{"formula": "a free-standing (111) film of 3 cation layers cut from polar orthorhombic (Pca21) ZrO2", "case": "polar axis c, with 4 H2O taken up on each face and 1 × (H⁺ taken off on the positive face and H⁺ added on the negative face) per 46 Å² cell", "xc": "one-shot HSE06 on r2SCAN+rVV10 orbitals and geometries", "remark": "not checked against measurements", "E_surf (mean of both faces, relative to the crystal and free H2O at 0 K) [J/m2]": -0.19, "excess energy over the bulk monoclinic (P21/c) polymorph and free H2O molecules at 0 K [meV per cation]": -26.1, "total energy of the corresponding bulk phase relative to the bulk m-phase (P21/c) [meV per cation]": 62.4, "energy change per cell on H2O uptake, relative to the bare film (negative if favourable) [eV]": -7.874}
{"formula": "SiCl2F adsorbate on IrSi(011) with Si termination, indexed with axes b < a < c", "xc": "RPBE//rev-vdW-DF2", "remark": "the same calculation in rev-vdW-DF2 missed its lab check; some starts fell apart, so it may be short-lived", "formation energy relative to HF(g), SiH4(g), HCl(g) and H2(g) [eV]": -3.19}
{"formula": "Si0.5Ge0.5(100)-(2×1), with one Cl on each dimer atom", "case": "etch step Cl2(g) → Cl (near the surface, with no covalent bond to it) + Cl (on a further Si), with none of the surface's bonds parted (the first reaction of Cl2 near the Si-Si back bond of (*Si)SiCl3; once the site has reacted with 2 Cl2), 1.22 nm² cell", "xc": "r2SCAN+rVV10", "remark": "includes the strain of a crowded layer; one random arrangement of the alloy", "zero-point vibrational energy correction to the barrier from the adsorbed state [eV]": -0.01, "zero-point correction to the apparent activation barrier, measured from the separated reactants [eV]": 0.00, "ZPE correction to the adsorption energy before reaction [eV]": 0.01, "zero-point energy correction to the reaction energy, from separated reactants to product [eV]": 0.01}
{"formula": "bare RuAl(110)", "case": "C atom (bonded to 2 H, C and Al, and to Ru of the surface; C-C 1.53 Å, C-Al 2.20 Å, C-surface Ru 2.32 Å) of intact adsorbed AlEt3, coverage 1.00 per nm²", "xc": "RPBE ΔSCF on r2SCAN+rVV10 geometries", "remark": "its lab check passed, but had no case like this", "EB(C 1s) (EF = 0, calibrated to one experimental line) [eV]": 284.11}
{"formula": "gaseous TiMeF3", "case": "name: trifluoro(methyl)titanium", "xc": "PBE0-D3(BJ)//ωB97X-D3(BJ)", "remark": "not checked against measurements", "ionization energy without geometry relaxation [eV]": 11.14, "adiabatic ionisation energy [eV]": 10.19, "EA_vert [eV]": 0.46, "EA_adiab [eV]": 1.21, "anion vertical detachment energy [eV]": 1.97}
{"formula": "adsorbed layer of Si atoms on Mo(111)", "case": "in-plane cell area 1.2 nm²", "xc": "r2SCAN+rVV10//rev-vdW-DF2", "remark": "lies above a mixture of thinner and denser layers in rev-vdW-DF2", "mean formation energy per adsorbate at 2.5 per nm², against SiH4(g) and H2(g) [eV]": -2.06}
{"formula": "amorphous SiO2 with 4.1 OH per nm²", "case": "reaction [C7H17NO2Si]H* + MoCl5 → [C7H17NO2Si]MoCl4* + HCl at a full inhibitor layer of (3-aminopropyl)triethoxysilane (bound by APTES + H* → SiC7H18NO2* + C2H6O; 1.4 per nm²), 1.45 nm² cell", "xc": "rev-vdW-DF2//r2SCAN+rVV10", "remark": "not checked against measurements; an unconfirmed saddle; one patch of a glass that a learned potential made; the slab has a lower form", "ETS − E(separated reactants) [eV]": -0.11, "ETS − EIS, with the adsorbed state as initial state (IS) [eV]": 0.51}
{"formula": "IrO2", "sg": "P42/mnm", "case": "F migration by the interstitial mechanism, in the fastest direction, along [001], under 1 bar each of HF and H2, as if the solution stayed dilute and no compound formed", "xc": "r2SCAN + harmonic transition-state theory", "remark": "not checked against measurements", "common logarithm of the permeability coefficient in atoms per metre per second at 100 °C": -49.9, "common logarithm of the permeability coefficient in atoms per metre per second at 400 °C": -19.6, "common logarithm of the permeability coefficient in atoms per metre per second at 800 °C": -5.5}
{"formula": "elementary step Ru(C2H5)* + * → Ru(C2H4)* + H* on Ru(10-11)", "xc": "harmonic transition-state theory on RPBE//rev-vdW-DF2", "remark": "the barrier may be too low, as DFT didn't follow the whole path", "log10 of the forward rate constant in s⁻¹ at 200 °C": 8.7, "log10 of the forward rate constant in s⁻¹ at 300 °C": 9.3, "log10 of the forward rate constant in s⁻¹ at 400 °C": 9.8, "log10 of the reverse rate coefficient in s⁻¹ per surface site at 300 °C, for unit coverages of the reacting species": 8.1}
{"formula": "Si-terminated bare CoSi2(111) surface (outermost trilayer Si-Co-Si)", "case": "surface Si atom (bonded to 3 Co and 3 Si, and to Cl of the adsorbate; 0.1 Å below the adsorbate-free surface's top heavy atom) beside reacted GeCl4 (split into Cl3Ge (on Co and Si) and Cl (on Co and Si)), at a coverage of 0.91/nm²", "xc": "RPBE ΔSCF on r2SCAN+rVV10 geometries", "remark": "its lab check passed, but had no case like this; other products may be lower", "EB(Si 2p3/2) (EF = 0, calibrated to one experimental line) [eV]": 99.64, "ΔEB(Si 2p3/2) relative to the substrate line [eV]": 0.15}
{"formula": "NbSi2", "sg": "P6222", "case": "randomly placed Nb atoms on Si sites, 3.2 per 100 lattice sites, or 5% of the Si sites", "xc": "r2SCAN on PBEsol geometries", "electronic density of states at the Fermi energy, N(EF) [states/(eV atom)]": 0.38}
{"formula": "OH-terminated disordered RuO2 layer on Ru(0001) at 3.8 OH/nm², modelling native ruthenium oxide", "case": "reaction OH* + BuPO3H2 → O2P(OH)Bu* + H2O (BuPO3H2 = butylphosphonic acid), A = 1.57 nm² per cell", "xc": "r2SCAN+rVV10", "remark": "one patch of a glass that a learned potential made; the path is probably at a poor site", "product-state length of the newly formed Ru–O bond [angstrom]": 2.01}
{"formula": "cyclo[C(CHCH3)CHCHCHCH] adsorbed on Al/Ni-terminated NiAl(110) precovered with 2.1 I per nm²", "case": "in-plane cell area 0.94 nm²", "xc": "rev-vdW-DF2", "remark": "this method missed its lab check on clean surfaces", "adsorption energy E_ads (negative = bound) [eV]": -1.47, "adsorption energy relative to that on the clean surface (positive = destabilized) [eV]": -0.13}
{"formula": "a-Ga2O3", "case": "O atom (bonded to 3 Ga; 3.35 Å from the defect) at an O vacancy holding two H (charge +2; as one H on metal and a hydroxyl; the missing O was bonded to 3 Ga; nearest metals Ga at 1.8 Å, Ga at 1.9 Å, Ga at 2.4 Å, Ga at 3.1 Å and Ga at 3.5 Å)", "xc": "r2SCAN", "remark": "such values missed their lab check; a learned potential made the glass", "¹⁷O quadrupolar coupling constant C_Q [MHz]": 6.10, "electric field gradient asymmetry parameter": 0.36}
{"formula": "a-HfO2 (6.7 OH/nm²)", "case": "reaction [C4H9N]H* + HfCp(NMe2)3 → [C4H9N]Hf(C5H5)(NMe2)2* + HNMe2 (HfCp(NMe2)3 = (cyclopentadienyl)tris(dimethylamido)hafnium) at a full inhibitor layer of butylamine (bound by BuNH2 + OH* → C4H10N* + H2O; 4.2 per nm²), 1.19 nm² supercell, gas pressure 10 Pa", "xc": "transition-state theory on optB88-vdW//r2SCAN+rVV10", "remark": "not checked against measurements; a higher saddle may lie on the way; one patch of a glass that a learned potential made; with estimated vibrations", "Arrhenius Ea of the reaction from the adsorbed state at 250 °C [eV]": 3.02, "log10(k/s⁻¹) from the adsorbed state at 250 °C": -21.0, "decadic logarithm of the reverse reaction rate constant, k in s⁻¹, at 250 °C": 7.9, "log10 of the reaction probability at 250 °C": -30.4}
{"formula": "a-InGaZnO4 (cooling rate 270 K/ps)", "case": "Ga atom (neighbours O at 1.85, 1.91, 1.96 and 2.06 Å; H at 1.67 Å; nearest metal Zn at 3.05 Å; 1.67 Å from the defect) at interstitial H (charge -1; as H on metal; nearest metals Ga at 1.7 Å, In at 2.3 Å, Ga at 2.5 Å, Ga at 2.6 Å and Zn at 3.1 Å)", "xc": "HSE06 ΔSCF on r2SCAN geometries", "remark": "not checked against measurements; a learned potential made the glass; usually not the lowest form at this charge; without the cell's charged background, about 0.2 eV higher per unit of positive charge", "core-electron binding energy shift ΔCEBE of Ga 2p from the Ga mean in the defect-free film [eV]": -0.65}
{"formula": "reaction 2 Ni(tmeda)Cl2(g) + SiHCl3(g) + 3 H2(g) → Ni2Si(s) + 2 tmeda(g) + 7 HCl(g)", "case": "tmeda: tetramethylethylenediamine", "xc": "rev-vdW-DF2", "remark": "this method missed its lab check, putting depositions too far uphill", "reaction energy (electronic) [eV]": 1.89, "reaction free energy at 200 °C with each gas at 1 bar [eV]": -0.78, "reaction free energy at 300 °C with each gas at 1 bar [eV]": -1.29, "reaction free energy at 400 °C with each gas at 1 bar [eV]": -1.80}
{"formula": "antiparallel bilayer of HfS2 with its upper layer shifted 1/6 of the cell's long diagonal from AbC CbA stacking", "case": "at +4% biaxial strain, sites lettered from the bottom, anions in capitals, AbC AcB is at 1/3", "xc": "r2SCAN+rVV10", "remark": "not checked against measurements", "E − E(AbC AcB) [meV per unit cell]": 40.02, "vdW gap d_vdW (atomic plane to atomic plane) [angstrom]": 3.406, "Δφ (electrostatic potential in vacuum, above minus below) [mV]": 1.6}
{"formula": "hydrogenated amorphous silicon carbon nitride (SiCN:H) with 39 at.% H (model composition Si36N22C28H54)", "case": "reaction Si-CH3 + CH3OH → Si-OCH3 + CH4 of one molecule with one Si-CH3 bond, one typical scissile bond (1.87 Å), attack at Si bearing 1 H and 3 C, leaving-group C attached to 3 H and 1 Si at 105°, 113° and 114° to the scissile bond", "xc": "r2SCAN+rVV10", "remark": "this method missed its lab check on reaction energies; the glass is a bond-switching model", "reaction free energy ΔG (T = 25 °C, p = 1 bar for each gas, byproduct desorbed into the gas) [eV]": -1.25, "reaction free energy ΔG (T = 400 °C, p = 1 bar for each gas, byproduct desorbed into the gas) [eV]": -1.17, "reaction free energy ΔG (T = 900 °C, p = 1 bar for each gas, byproduct desorbed into the gas) [eV]": -1.04}
{"formula": "diamond-cubic Ge", "sg": "Fd-3m", "case": "interstitial Au", "xc": "r2SCAN with HSE06 band edges", "remark": "an unsure finite-size correction; a lower state may be missing; the guest may have taken a host atom's site; spin-orbit coupling matters here, and is left out; less sure for a partly filled d or f shell; this method missed its lab check", "transition level (−/+) above Ev [eV]": 0.59, "transition level (−/+) below Ec [eV]": 0.16}
{"formula": "native oxide of Co metal (wurtzite CoO(0001) model, 5.7 bridging OH groups per nm²)", "case": "MoO2Cl2 adsorbed on a full inhibitor layer of acetic acid (bound by AcOH + OH* → C2H3O2* + H2O; 5.7 per nm²), less one molecule per cell,, 1.40 nm² supercell, gas pressure 10 Pa", "xc": "transition-state theory on rev-vdW-DF2//r2SCAN+rVV10", "remark": "not checked against measurements; this method nearly closes the oxide's gap; with estimated vibrations", "lg θeq for molecular adsorption at 400 °C, with no reactions considered": -1.1}
{"formula": "Al2O3 (amorphous)", "case": "one He atom", "xc": "rev-vdW-DF2 on r2SCAN+rVV10 geometries", "remark": "not checked against measurements; a learned potential made the glass", "E(host + gas) − E(host) − E(free gas) at the most stable site (median of 5 cells) [eV]": 0.16}
{"formula": "polar orthorhombic (Pca21) Hf0.5Zr0.5O2 with Ti on 6.25% of the cation sites", "case": "εxx = εyy = 0% referred to the polar phase's (001) plane, this phase's own lowest-energy orientation, one SQS realization, Hf15Zr15Ti2O64", "xc": "LDA", "remark": "not checked against measurements", "shortest pseudocubic lattice parameter [angstrom]": 4.976, "intermediate-length cell edge in the pseudocubic setting [angstrom]": 4.998, "maximum pseudocubic lattice parameter [angstrom]": 5.185}
{"formula": "H-terminated Si(100)-(2×1) (one H per dimer atom)", "case": "band of the rock of CH3 bonded to C (mixed with the C-C stretch of CH3 bonded to C; rock of CH3 bonded to N; the 2nd highest in wavenumber of 4 such; 4 modes per cell) at the reacting site after the step Si-H* + Hf(NEtMe)4 → Si-Hf(NEtMe)3* + HNEtMe, in-plane cell area of 1.2 nm²", "xc": "r2SCAN+rVV10", "remark": "not checked against measurements; this method's intensities are noisy on Si and Ge, and weak ones by twofold or more; the product may have lower forms", "IR intensity per cell with the field normal to the surface [km/mol]": 7.1}